DFT results

At the HSE06 band edges on the r²SCAN+rVV10 line-up level, an MFM capacitor at 0 V (ferroelectric: tetragonal P4mm BaTiO3 (001), both electrodes: Pt (001)) (ferroelectric thickness 17 cation layers, TiO2 terminal planes, -2% strain along both in-plane axes, fcc platinum contacts strained to match the film, ideally abrupt interfaces, one domain) (remark: this method missed its lab check; sensitive to the k-mesh; carriers spilled into the film in r2SCAN+rVV10, so barriers and fields reflect a pinned band edge, not the interface) shows a Φn (P pointing away from the interface) of 0.93 eV, an n-type Schottky barrier with polarisation pointing towards the interface of 0.15 eV, a depth of the valence-band maximum below the electrode Fermi level (P away from the interface) of 2.47 eV and a p-type SBH (polarization into the interface) of 3.25 eV. According to HSE06 band edges on the r²SCAN+rVV10 line-up, a short-circuited RuAl(110)/wurtzite AlN(0001)/RuAl(110) capacitor (8 cation layers, CsCl-type RuAl pseudomorphic to the film, single ferroelectric domain, abrupt junctions) (remark: this method missed its lab check; the electrode is strained by up to 6.2%; an electrode reconstructed) has a Φn (P pointing away from the interface) of 2.75 eV, an n-type Schottky barrier with polarisation pointing towards the interface of 3.10 eV, a depth of the valence-band maximum below the electrode Fermi level (P away from the interface) of 2.93 eV and a p-type SBH (polarization into the interface) of 2.58 eV. At the r²SCAN+rVV10 level, FE Hf0.5Zr0.5O2(111) (Pca2_1) between (111)-oriented chromium plates with no voltage across them (6 cation layers thick, ordered alloy, bcc Cr strained to match the film, abrupt interfaces, single domain, polarization referenced to cubic fluorite) (remark: the same calculation in HSE06 missed its lab check; the electrode is strained by up to 6.0%; sensitive to spin) shows a Φn (P pointing away from the interface) of 1.07 eV, an n-type Schottky barrier with polarisation pointing towards the interface of 1.48 eV, a depth of the valence-band maximum below the electrode Fermi level (P away from the interface) of 3.53 eV and a p-type SBH (polarization into the interface) of 3.12 eV. At the spin-polarized r²SCAN+rVV10 on geometries relaxed without spin level, an MFM capacitor at 0 V (ferroelectric: tetragonal P4mm PbTiO3 (001), both electrodes: Cr (001)) (17 cation layers, PbO-terminated, bcc Cr strained to match the film, abrupt interfaces, single domain) (remark: the same calculation in HSE06 missed its lab check; carriers spilled into the film in r2SCAN+rVV10, so barriers and fields reflect a pinned band edge, not the interface) shows a Φn (P pointing away from the interface) of -0.12 eV, an n-type Schottky barrier with polarisation pointing towards the interface of 0.01 eV, a depth of the valence-band maximum below the electrode Fermi level (P away from the interface) of 2.17 eV and a p-type SBH (polarization into the interface) of 2.04 eV. At the PBEsol on r²SCAN+rVV10 geometries level, a shorted capacitor of polar (Pca21) Hf0.5Zr0.5O2 (001) between Mo(110) electrodes (8 cation planes thick, ordered alloy, bcc Mo strained to fit the film, abrupt single-domain model, polarization counted from cubic fluorite) (remark: the same calculation in HSE06 missed its lab check) shows a Φn (P pointing away from the interface) of 1.38 eV, an n-type Schottky barrier with polarisation pointing towards the interface of 1.17 eV, a depth of the valence-band maximum below the electrode Fermi level (P away from the interface) of 2.66 eV and a p-type SBH (polarization into the interface) of 2.86 eV. At the PBEsol on r²SCAN+rVV10 geometries level, a shorted capacitor of wurtzite Al0.75Sc0.25N (0001) between B-ended ZrB2(0001) electrodes (8 cation planes thick, ordered alloy with zigzag chains of the rarer cation, AlB2-type ZrB2 strained to fit the film, abrupt single-domain model) (remark: the same calculation in HSE06 missed its lab check) shows a Φn (P pointing away from the interface) of 1.43 eV, an n-type Schottky barrier with polarisation pointing towards the interface of 2.55 eV, a depth of the valence-band maximum below the electrode Fermi level (P away from the interface) of 2.32 eV and a p-type SBH (polarization into the interface) of 1.21 eV. According to PBEsol with a finer k-mesh on r²SCAN+rVV10 geometries, a polar Pca2_1 HfO2(001) slab between the Mo faces of two MoN(0001) electrodes shorted together (8 cation monolayers, single-domain state, abrupt contacts to NiAs-type MoN strained onto the film, P defined relative to centrosymmetric cubic fluorite) (remark: the same calculation in HSE06 missed its lab check; the electrode is strained by up to 5.7%) has a Φn (P pointing away from the interface) of 1.47 eV, an n-type Schottky barrier with polarisation pointing towards the interface of 1.89 eV, a depth of the valence-band maximum below the electrode Fermi level (P away from the interface) of 2.94 eV and a p-type SBH (polarization into the interface) of 2.52 eV. At the r²SCAN+rVV10 level, a short-circuited Re(0001)/Hf0.5Zr0.5O2(001)/Re(0001) capacitor with a polar Pca2_1 film (8-cation-layer ordered-alloy film, hcp Re coherently strained to it, single domain, atomically abrupt interfaces, cubic fluorite as the polarization reference) (remark: the same calculation in HSE06 missed its lab check; the electrode is strained by up to 5.5%) shows a Φn (P pointing away from the interface) of 1.67 eV, an n-type Schottky barrier with polarisation pointing towards the interface of 2.26 eV, a depth of the valence-band maximum below the electrode Fermi level (P away from the interface) of 2.97 eV and a p-type SBH (polarization into the interface) of 2.37 eV. At the r²SCAN+rVV10 level, a short-circuited W(110)/Hf0.5Zr0.5O2(001)/W(110) capacitor with a polar Pca2_1 film (8 cation planes thick, ordered alloy, bcc W strained to fit the film, abrupt single-domain model, polarization counted from cubic fluorite, with W in place of all the outermost cations and 1 O added for each outermost cation at its top interface, polarized away from the top interface) (remark: the same calculation in HSE06 missed its lab check; the film became distorted at an interface) shows a Φn (P pointing away from the interface) of 2.30 eV, an n-type Schottky barrier with polarisation pointing towards the interface of 2.02 eV, a depth of the valence-band maximum below the electrode Fermi level (P away from the interface) of 2.35 eV and a p-type SBH (polarization into the interface) of 2.62 eV. At the TASK on r²SCAN+rVV10 geometries level, a shorted capacitor of tetragonal (P4mm) PbTiO3 (001) between SrO-ended SrRuO3(001) electrodes (17 cation planes thick, ending in TiO2, cubic perovskite SrRuO3 strained to fit the film, abrupt single-domain model, with Hf in place of all the outermost cations at its top interface, polarized toward the top interface) (remark: the same calculation in HSE06 missed its lab check; sensitive to spin; a band edge is near the Fermi level in r2SCAN+rVV10, so carriers may spill into the film) shows a Φn (P pointing away from the interface) of 1.95 eV, an n-type Schottky barrier with polarisation pointing towards the interface of 0.30 eV, a depth of the valence-band maximum below the electrode Fermi level (P away from the interface) of 0.51 eV and a p-type SBH (polarization into the interface) of 2.17 eV. At the RPBE on r²SCAN+rVV10 geometries level, an MFM capacitor at 0 V (ferroelectric: tetragonal P4mm KNbO3 (001), both electrodes: Rh (001)) (17 cation planes thick, ending in NbO2, fcc Rh strained to fit the film, abrupt single-domain model) (remark: the same calculation in HSE06 missed its lab check; sensitive to the k-mesh; carriers spilled into the film in r2SCAN+rVV10, so barriers and fields reflect a pinned band edge, not the interface) shows a Φn (P pointing away from the interface) of 0.08 eV, an n-type Schottky barrier with polarisation pointing towards the interface of -0.50 eV, a depth of the valence-band maximum below the electrode Fermi level (P away from the interface) of 1.56 eV and a p-type SBH (polarization into the interface) of 2.14 eV. At the TASK on r²SCAN+rVV10 geometries level, a polar Pca2_1 Hf0.5Zr0.5O2(001) slab between the Ti faces of two TiN(111) electrodes shorted together (thickness 8 cation planes, ordered alloy, NaCl-type TiN strained to the film, abrupt single-domain model, cubic fluorite as the polarization reference, top interface with 1/2 additional F per outermost cation, polarization up (toward the top)) (remark: the same calculation in HSE06 missed its lab check; sensitive to spin) shows a Φn (P pointing away from the interface) of 1.18 eV, an n-type Schottky barrier with polarisation pointing towards the interface of 0.95 eV, a depth of the valence-band maximum below the electrode Fermi level (P away from the interface) of 4.17 eV and a p-type SBH (polarization into the interface) of 4.40 eV.